Simulation summary

formula & symmetry & system & functional & remark & result \\
\hline
N on O's site in amorphous In-Ga-Zn oxide (In:Ga:Zn = 10:1:1) & - & at an O site originally bonded to Ga at 1.84 Å, In at 2.04 Å, In at 2.14 Å, Fermi level at the conduction band minimum, against ½N2 and ½O2 & HISS & a learned potential made the glass; not checked against measurements, and a related check on crystals missed; one site in one model & ΔEf (charge +1) 5.90 eV; ΔEf (charge -1) 3.78 eV \\
gaseous AlCpMe2 & - & name: (cyclopentadienyl)dimethylaluminium & ωB97M-V//ωB97X-D3(BJ) & the ion is at best metastable & Al-centred 3p character of the orbital holding the additional electron in the structurally rearranged anion 53 %; Al-centred 3s character of the orbital holding the additional electron in the structurally rearranged anion 17 %; C-centred 2p character of the orbital holding the additional electron in the structurally rearranged anion 11 %; H-centred 1s character of the orbital holding the additional electron in the structurally rearranged anion 6 %; fraction of the rearranged anion's excess-electron orbital lying outside the occupied free-atom shells 10 %; rms radius of the added electron's orbital after rearrangement of the anion 2.5 Å \\
PtAl2 & Fm-3m, cubic & fluorite, sheared on the (001) plane in the [100] direction, all other stresses relaxed to zero & DFT-r2SCAN & past the first instability in r2SCAN & ΔV/V0 at shear strain γ = 9.6% -0.3 %; ΔV/V0 at shear strain γ = 10.5% -0.4 %; ΔV/V0 at shear strain γ = 14% -1.1 % \\
gaseous TeBr & - & name: tellurium monobromide & ωB97X-D3(BJ) & - & Hirshfeld charge q(Te) 0.09 e; Hirshfeld charge q(Br) -0.09 e; Hirshfeld Nα − Nβ for the Te atom 0.89; Hirshfeld Nα − Nβ for the Br atom 0.11 \\